Computed values

ordered Ba0.5Sr0.5TiN2 [P4mm] by r2SCAN → square root of the per-axis mean-square displacement (MSD) of Ba at 0 K 0.036 Å, square root of the per-axis mean-square displacement (MSD) of Sr at 0 K 0.043 Å, square root of the per-axis mean-square displacement (MSD) of Ti at 0 K 0.037 Å, square root of the per-axis mean-square displacement (MSD) of N at 0 K 0.059 Å
Li5NCl2 [R-3m] by r2SCAN → square root of the per-axis mean-square displacement (MSD) of Li at 0 K 0.093 Å, square root of the per-axis mean-square displacement (MSD) of N at 0 K 0.061 Å, square root of the per-axis mean-square displacement (MSD) of Cl at 0 K 0.060 Å
CuSnF6 [C2/c] by r2SCAN → square root of the per-axis mean-square displacement (MSD) of Cu at 0 K 0.044 Å, square root of the per-axis mean-square displacement (MSD) of Sn at 0 K 0.035 Å, square root of the per-axis mean-square displacement (MSD) of F at 0 K 0.065 Å
La3ScO6 [R-3] by r2SCAN → square root of the per-axis mean-square displacement (MSD) of La at 0 K 0.033 Å, square root of the per-axis mean-square displacement (MSD) of Sc at 0 K 0.042 Å, square root of the per-axis mean-square displacement (MSD) of O at 0 K 0.059 Å
GaCr3HfSe8 [R3m] by r2SCAN → square root of the per-axis mean-square displacement (MSD) of Ga at 0 K 0.042 Å, square root of the per-axis mean-square displacement (MSD) of Cr at 0 K 0.043 Å, square root of the per-axis mean-square displacement (MSD) of Hf at 0 K 0.034 Å, square root of the per-axis mean-square displacement (MSD) of Se at 0 K 0.041 Å
AlCmO3 [R-3c] by r2SCAN → square root of the per-axis mean-square displacement (MSD) of Al at 0 K 0.041 Å, root-mean-square displacement of Cm along one axis at 0 K 0.029 Å, square root of the per-axis mean-square displacement (MSD) of O at 0 K 0.054 Å
TaOI2 [C2/m] by r²SCAN+rVV10 → square root of the per-axis mean-square displacement (MSD) of Ta at 0 K 0.030 Å, square root of the per-axis mean-square displacement (MSD) of O at 0 K 0.060 Å, square root of the per-axis mean-square displacement (MSD) of I at 0 K 0.039 Å
LiRuF6 [R-3] by r2SCAN → square root of the per-axis mean-square displacement (MSD) of Li at 0 K 0.092 Å, square root of the per-axis mean-square displacement (MSD) of Ru at 0 K 0.038 Å, square root of the per-axis mean-square displacement (MSD) of F at 0 K 0.067 Å
Ca3Al3SbSi2O14 [P321] by r2SCAN → square root of the per-axis mean-square displacement (MSD) of Ca at 0 K 0.052 Å, square root of the per-axis mean-square displacement (MSD) of Al at 0 K 0.044 Å, square root of the per-axis mean-square displacement (MSD) of Sb at 0 K 0.030 Å, square root of the per-axis mean-square displacement (MSD) of Si at 0 K 0.042 Å, square root of the per-axis mean-square displacement (MSD) of O at 0 K 0.058 Å
Nb4SiSe8 [R3m] by r2SCAN → square root of the per-axis mean-square displacement (MSD) of Nb at 0 K 0.035 Å, square root of the per-axis mean-square displacement (MSD) of Si at 0 K 0.048 Å, square root of the per-axis mean-square displacement (MSD) of Se at 0 K 0.040 Å
KOH·H2O [P21/c] by r2SCAN → square root of the per-axis mean-square displacement (MSD) of K at 0 K 0.065 Å, square root of the per-axis mean-square displacement (MSD) of O at 0 K 0.079 Å, square root of the per-axis mean-square displacement (MSD) of H at 0 K 0.132 Å
B-V2O5 [C2/c] by r2SCAN → square root of the per-axis mean-square displacement (MSD) of V at 0 K 0.037 Å, square root of the per-axis mean-square displacement (MSD) of O at 0 K 0.055 Å
K2(OH)Br [P21/m] by r2SCAN → square root of the per-axis mean-square displacement (MSD) of K at 0 K 0.066 Å, square root of the per-axis mean-square displacement (MSD) of O at 0 K 0.077 Å, square root of the per-axis mean-square displacement (MSD) of H at 0 K 0.158 Å, square root of the per-axis mean-square displacement (MSD) of Br at 0 K 0.057 Å
Gd2ReO5 [P4/n] by r2SCAN → square root of the per-axis mean-square displacement (MSD) of Gd at 0 K 0.031 Å, square root of the per-axis mean-square displacement (MSD) of Re at 0 K 0.026 Å, square root of the per-axis mean-square displacement (MSD) of O at 0 K 0.056 Å
CaRe3(OH)3S4·3H2O [P-3] by r²SCAN+rVV10 → square root of the per-axis mean-square displacement (MSD) of Ca at 0 K 0.051 Å, square root of the per-axis mean-square displacement (MSD) of Re at 0 K 0.028 Å, square root of the per-axis mean-square displacement (MSD) of O at 0 K 0.072 Å, square root of the per-axis mean-square displacement (MSD) of H at 0 K 0.145 Å, square root of the per-axis mean-square displacement (MSD) of S at 0 K 0.048 Å
ordered MgSe0.5S0.5 [R-3m] by r2SCAN → square root of the per-axis mean-square displacement (MSD) of Mg at 0 K 0.060 Å, square root of the per-axis mean-square displacement (MSD) of Se at 0 K 0.041 Å, square root of the per-axis mean-square displacement (MSD) of S at 0 K 0.052 Å